DFT results

We ran MACE-MPA-0 (machine-learned potential) on the Pt-Pd-Li-Au compound Pt₄Pd₆LiAu (I4/mmm, #139) and found that its B_0 is 160 GPa.
When Sc3Pd2Pt (P4/mmm) is calculated with hybrid DFT (HSE06), the B_0 is 126 GPa.
When lanthanum yttrium palladium oxide (LaY₃Pd₄O₁₀) (Pm, #6) is calculated with DFT-PBEsol, the B_0 is 154 GPa.
We ran DFT-PBEsol on the Sr-Mg-Pd compound SrMgPd₂ (R3̄m, #166) and found that its B_0 is 47 GPa.
When the Zn-Sc-Pd compound Zn₂ScPd₃ (P4/mmm, #123) is calculated with PET-OMAD-S (machine-learned potential), the B_0 is 135 GPa.
When titanium tin selenide (TiSnSe₄) (P3̄m1, #164) is calculated with HSE06+D3(BJ), the B_0 is 44 GPa.
When InAsS (P2₁/m, #11) is calculated with BEEF-vdW, the B_0 is 27 GPa.
When beryllium zinc telluride (BeZnTe₂) (P3m1, #156) is calculated with PET-OMat-S (machine-learned potential), the B_0 is 49 GPa.
When Cs₂OsO₂F₄ (C2/m, #12) is calculated with DFT-PBEsol, the B_0 is 22 GPa.
We ran BEEF-vdW on NbCu3 (P4/mmm) and found that its B_0 is 134 GPa.
When In₆N₂P₃As (P3m1, #156) is calculated with DFT-PBEsol, the B_0 is 74 GPa.
We ran DFT-PBEsol on TiRu2 (Fd-3m) and found that its B_0 is 248 GPa.
When Hf₂Ti₂CN (Cmmm, #65) is calculated with PET-OMAD-S (machine-learned potential), the B_0 is 184 GPa.
When Cd6ZnSe7 (R3m) is calculated with DFT-PBEsol, the B_0 is 53 GPa.
We ran PET-OMAD-S (machine-learned potential) on the Pt-Ag compound PtAg₃ (P6₃/mmc, #194) and found that its B_0 is 142 GPa.
When BaAu2GeSe4 (I222) is calculated with DFT-PBEsol, the B_0 is 33 GPa.
We ran EAM (force field) on the Mo-Ni compound MoNi₃ (Pm3̄n, #223) and found that its B_0 is 151 GPa.
When the Ti-W-Cu compound Ti₅WCu₂ (I4/mmm, #139) is calculated with PET-OMat-S (machine-learned potential), the B_0 is 127 GPa.
We ran DFT-PBEsol on Ir2InCd (P4/mmm) and found that its B_0 is 196 GPa.
We ran MACE-MPA-0 (machine-learned potential) on lanthanum lutetium selenide (LaLuSe₃) (Pnma, #62) and found that its B_0 is 55 GPa.
We ran hybrid DFT (HSE06) on Hf4AlPC2 (P-6m2) and found that its B_0 is 161 GPa.
We ran MACE-MPA-0 (machine-learned potential) on hafnium vanadium nitride (Hf₂V₂N₃) (I4/mmm, #139) and found that its B_0 is 207 GPa.
We ran DFT-PBEsol on the Zr-Ti-Rh compound Zr₂TiRh (P4/mmm, #123) and found that its B_0 is 136 GPa.
When Bi₃InSe₃Te₃ (R3m, #160) is calculated with GFN1-xTB (tight binding), the B_0 is 38 GPa.